First-principles data

[r2SCAN] Mo2Rh3Ir3 (space group Pm): Mo 4d orbital occupancy per atom = 5.1, centroid of the occupied Mo 4d PDOS (EF = 0) = -3.58 eV, Rh 4d orbital occupancy per atom = 8.1, centroid of the occupied Rh 4d PDOS (EF = 0) = -3.57 eV, Ir 5d orbital occupancy per atom = 7.8, centroid of the occupied Ir 5d PDOS (EF = 0) = -3.93 eV
[r2SCAN] Sn₃Rh₉La₃Si₂ (space group P-62m, #189): Sn 5s orbital occupancy per atom = 1.3, centroid of the occupied Sn 5s PDOS (EF = 0) = -8.38 eV, Sn 5p orbital occupancy per atom = 2.6, centroid of the occupied Sn 5p PDOS (EF = 0) = -3.62 eV, Si 3p orbital occupancy per atom = 2.6, centroid of the occupied Si 3p PDOS (EF = 0) = -4.34 eV
[r2SCAN+rVV10] Ag₂Rb₃CsAs₂ (space group Pm, #6): Cs 5p orbital occupancy per atom = 6.0, centroid of the occupied Cs 5p PDOS (E_VBM = 0) = -9.44 eV, Rb 4p orbital occupancy per atom = 6.0, centroid of the occupied Rb 4p PDOS (E_VBM = 0) = -12.13 eV, Ag 4d orbital occupancy per atom = 9.8, centroid of the occupied Ag 4d PDOS (E_VBM = 0) = -3.99 eV
[r2SCAN+rVV10] C17H12O3S (space group P21): C 2p orbital occupancy per atom = 2.7, centroid of the occupied C 2p PDOS (E_VBM = 0) = -5.22 eV, H 1s orbital occupancy per atom = 0.6, centroid of the occupied H 1s PDOS (E_VBM = 0) = -6.01 eV, O 2p orbital occupancy per atom = 4.6, centroid of the occupied O 2p PDOS (E_VBM = 0) = -4.36 eV